{"formula": "RuO₂F₂", "sg": "Fdd2, No. 43", "xc": "DFT-r2SCAN", "volume [Å³/atom]": 11}
{"formula": "AcTlSe₂", "sg": "Fm3̄m, No. 225", "xc": "optB86b-vdW", "volume [Å³/atom]": 27}
{"formula": "InCo₂NaS₄", "sg": "P3̄m1, No. 164", "xc": "DFT-r2SCAN", "volume [Å³/atom]": 20}
{"formula": "Li₂GeTeO₆", "sg": "R3, No. 146", "xc": "DFT-r2SCAN", "net moment [μB/atom]": 0.0}